Computed values

| Compound | Symmetry | System | Method | Result | measured |
|---|---|---|---|---|---|
| cubic BaO3Ti | Pm-3m | -1.2% uniaxial strain along [110] | r2SCAN | crystal density 6.117 g/cm^3; mean nearest-neighbour (NN) spacing 2.151 angstrom; shortest Ba nearest-neighbour distance 2.790 angstrom; longest Ba–X distance (X = first-shell neighbor) 2.829 angstrom; average Poisson strain 0.275 % | unstrained BaO3Ti (cubic, Pm-3m): density 6.02 g/cm³ |
| GaS | - | sheet, +0.5% uniaxial strain in its plane, at right angles to a shortest lattice vector | HSE06@PBE | E_vac − E_CBM 3.60 eV | - |